DFT results

* CuAl2-type FeGe2: r2SCAN+rVV10 net magnetization 0.56 Bohr magnetons per atom
* Ca3Lu2Ni6Y in #65, with the lattice vectors of Ca3YLu2Rh6: r²SCAN (remark: without LO-TO splitting) highest phonon wavenumber at q = 0 (without LO–TO splitting) 205 1/cm
* RuIrGa2 in P4/mmm: HSEsol+SOC density of states N(E) averaged over approximately EF ± 0.2 eV 0.201 states/eV per atom, mean Fermi speed 10.22 10⁵ m/s
* Rh3Ru in #221: HSE V/N 13.4 Å3/atom
* MnNbVO6 in P1: HSE formation enthalpy -2.45 eV/atom
* ordered Mg0.5Zn0.5Se in #156, uniaxial strain ∥ [0001]: -3%: SCAN computed bandgap 2.06 eV
* TiAuIn2 in P4/mmm, -3.6% uniaxial strain along [001]: r²SCAN unit cell dimension a 4.385 Å, unit cell dimension c 3.945 Å, ρ_calc 10.39 g cm⁻³, mean distance to the closest neighbouring atom 2.949 Å, shortest Ti–neighbor distance in the first coordination shell 2.949 Å, longest center-to-vertex distance in the Ti coordination polyhedron 3.101 Å
* PdSb3Zr2 in #115: PET-OMAD-S (machine-learned potential) minimum optical phonon frequency ω_min at the Γ point (imaginary modes negative) 64.00 1/cm
* rhombohedral graphite (C) in #166, pressure: 1.5 GPa: r2SCAN+rVV10 unit cell dimension a 2.454 Å, unit cell dimension c 9.667 Å, ρ_calc 2.373 g cm⁻³, mean distance to the closest neighbouring atom 1.417 Å, shortest C–neighbor distance in the first coordination shell 1.417 Å, longest center-to-vertex distance in the C coordination polyhedron 1.417 Å; vs experiment: C (graphite β, rhombohedral, R-3m) at ambient pressure: a = 2.461, c = 10.061 Å (hexagonal axes); C (hexagonal, P63/mmc) at ambient pressure: density 2.25 g/cm³ (293 K)
* AsGa4NPSb in #82: r²SCAN V/N 19.8 Å3/atom
* GaGeAs in R-3m: PBEsol+D3(BJ) (remark: doubtful: the gap is so narrow that the bands may be crossed or inverted) computed minimum direct band gap 0.038 eV
* BCsH4 in #216: HSE V/N 16.6 Å3/atom
* BaPdGe3 in I4mm, at 0.5 GPa: GGA-PBEsol minimum optical phonon frequency ω_min at the Γ point (imaginary modes negative) 99.36 1/cm
* RbLi2InBrCl5 in P1: HSE computed bandgap 4.94 eV
* Ba2SrSnO in P4/mmm: MACE-MPA-0 (machine-learned potential) (remark: without LO-TO splitting) highest phonon wavenumber at q = 0 (without LO–TO splitting) 156 1/cm
* HfMgSc in #129: MACE-MPA-0 (machine-learned potential) elastic constant C44 51.37 GPa, VRH Poisson's ratio 0.240, longitudinal wave speed cL in a polycrystal 4.038 km s⁻¹, shear sound speed (polycrystalline) 2.361 km s⁻¹, Debye temperature from elastic constants 273.9 K